Computed values

formula  symmetry  expt.  theory  result
α′-gallium sesquisulfide(0 1 0) surface  Cc, monoclinic  -  r²SCAN  IP 6.32 eV
Nb2Mn3Co  P63/mmc  -  r²SCAN  Wulff shape elongation 1.08; flatness of the equilibrium crystal habit 1; relative area of the most exposed facet family in the Wulff construction 33 %; average surface energy γ_avg of the Wulff particle 2.40 J m⁻²; ΔEf (5 nm particle) 0.176 eV per atom; ECS sphericity 0.97
orthorhombic silicon diarsenide  -  density = 4.3 g/cm³  r2SCAN+D4  ρ 4.20 g/cm^3; decomposition energy (negative if stable) -30 meV atom⁻¹
YIrO4  P2/c, monoclinic  -  r²SCAN  volume 12.4 Å³/atom